r2SCAN gives TiNb3O8 (space group P-4m2) a minimum plasma energy over polarizations of 0.44 eV, a second-largest principal plasma energy ħω_p as a fraction of the largest of 1, an integrated solar absorptance A_sol of an optically flat surface of 66 %, a visible light transmittance of a film 10 nm thick of 95 %, a LSPR quality factor −ε′/ε″ (λ = 633 nm) of 0.41 and an optical reflectance for 633 nm light of 37 %.

DD-RSH-CAM predicts that rhombohedral Be2AlF7 (space group R-3) has a theoretical electronic band gap of 15.96 eV.

first-order quasi-harmonic phonons in HSE06 (with r²SCAN's k-mesh correction) gives Sr4Dy2NiAl2O11 (space group C2/m) a quasi-harmonic atomic volume at 300 K (HSE06) of 12.64 A^3/atom and a proportion of the positive thermal expansion contribution cancelled by negative-Grüneisen phonons at 300 K in HSE06 of 0.00 %.

r2SCAN gives tetragonal NbMnFe2Co4 (space group I4/mmm) a bulk modulus K of 188 GPa.